Computed values

We ran mBEEF on the neutral Sb vacancy (VSb) in a sheet of InSbSe₃ (20-atom cell, from the pure elements) (remark: doubtful: it includes the strain energy of another functional's geometry) and found that its E_form is 1.99 eV.
We ran PBEsol on neutral H at an interstitial site (Hᵢ) in Al₁₁FeLa (P1̄) (26-atom cell, from the pure elements) and found that its E_form is 0.08 eV.
When a neutral Ca-on-Cd antisite defect (CaCd) in CaCdCl₂H₂O₂ (P3m1) (32-atom cell, from the pure elements) is calculated with r2SCAN, the E_form is -4.31 eV.
When the neutral I vacancy (VI) (site 2 of 5) in Cs₂Hg₃I₈ (Cm) (26-atom cell, from the pure elements) is calculated with HSE06 (remark: doubtful: it includes the strain energy of another functional's geometry), the E_form is 1.80 eV.
When the neutral La vacancy (VLa) (next to 2 N) in BiLa₄NP₂ (Cmcm) (32-atom cell, from the pure elements) is calculated with mBEEF (remark: doubtful: it includes the strain energy of another functional's geometry), the E_form is 5.48 eV.
We ran r2SCAN on a neutral F interstitial in CaBi2RuO6 (R3) (30-atom cell, from the pure elements) and found that its E_form is -2.63 eV.
We ran r²SCAN+D3(BJ) on the neutral Mg vacancy (VMg) (next to 10 Mg and 2 Zn) in Mg₅Zn (R32) (48-atom cell, Zn-rich) and found that its E_form is 0.95 eV.
When the neutral Ca vacancy (VCa) in AsCa₂K₂P (P4mm) (24-atom cell, from the pure elements) is calculated with HSE06 (remark: doubtful: it includes the strain energy of another functional's geometry), the E_form is 4.40 eV.
When a neutral Ru-on-Co antisite in TaRuCoGa (F-43m) (32-atom cell, from the pure elements) is calculated with PBEsol, the E_form is -0.54 eV.
We ran r2SCAN on neutral He at an interstitial site (Heᵢ) in MnO₈Rh₂Te (P2/m) (24-atom cell, from the pure elements) and found that its E_form is 1.84 eV.
When the neutral Rh vacancy (VRh) (11-fold site) in Ge₃HfPRh₆ (P6̄m2) (33-atom cell, from the pure elements) is calculated with HSE06 (remark: doubtful: it includes the strain energy of another functional's geometry), the E_form is 1.88 eV.
We ran mBEEF on the neutral B self-interstitial (Bᵢ) in B₂BaRh₂ (I4/mmm) (25-atom cell, from the pure elements) (remark: doubtful: it includes the strain energy of another functional's geometry) and found that its E_form is 1.04 eV.
We ran HSE06 on the neutral Al vacancy (VAl) (5-fold site) in Al₆BaPt (P4/mmm) (32-atom cell, from the pure elements) (remark: doubtful: it includes the strain energy of another functional's geometry) and found that its E_form is 1.45 eV.
We ran r²SCAN-L on the neutral Au vacancy (VAu) in Al₂AuMg₈ (Immm) (44-atom cell, from the pure elements) (remark: doubtful: it includes the strain energy of another functional's geometry) and found that its E_form is 2.00 eV.
We ran HSE06 on the neutral Li vacancy (VLi) in CdLiRbS₂ (C2/m) (30-atom cell, from the pure elements) (remark: doubtful: it includes the strain energy of another functional's geometry) and found that its E_form is 3.91 eV.
When a neutral Sr vacancy in Sr2IrPt3Al4 (P-4m2) (30-atom cell, from the pure elements) is calculated with r²SCAN+SOC (remark: doubtful: it includes the strain energy of another functional's geometry), the E_form is 3.38 eV.
We ran OFR2 on the neutral Nb vacancy (VNb) (site 6 of 6) in As₃Nb₈P₅ (Amm2) (32-atom cell, from the pure elements) (remark: doubtful: it includes the strain energy of another functional's geometry) and found that its E_form is 4.05 eV.
When the neutral Y vacancy (VY) (site 2 of 2) in In₂Pd₂RhSnY₃ (Cm) (27-atom cell, from the pure elements) is calculated with PBEsol, the E_form is 3.44 eV.
When the neutral Bi vacancy (VBi) in BiF₂Sr₂ (I4/mmm) (25-atom cell, from the pure elements) is calculated with OFR2 (remark: doubtful: it includes the strain energy of another functional's geometry), the E_form is 1.33 eV.
When a neutral U vacancy (site 1 of 2) in Ca3UO6 (R-3) (40-atom cell, from the pure elements) is calculated with HSE06 (remark: doubtful: it includes the strain energy of another functional's geometry), the E_form is 23.12 eV.
When a neutral Rh vacancy in TiRhCu4 (F-43m) (24-atom cell, from the pure elements) is calculated with HSE06 (remark: doubtful: it includes the strain energy of another functional's geometry), the E_form is 2.66 eV.
We ran LDA on a neutral Cd-on-Pb antisite defect (CdPb) in CdCl₂OPb (P2₁/c) (40-atom cell, from the pure elements) (remark: doubtful: it includes the strain energy of another functional's geometry) and found that its E_form is 1.28 eV.
We ran r²SCAN+rVV10 on the neutral S vacancy (VS) (site 5 of 7) in Mo₃S₇TeTi (P3m1) (36-atom cell, from the pure elements) and found that its E_form is 3.42 eV.
When a neutral P-on-As antisite (site 2 of 3) in Ga7P3As3Sb (Cm) (42-atom cell, from the pure elements) is calculated with LDA (remark: doubtful: it includes the strain energy of another functional's geometry), the E_form is -0.07 eV.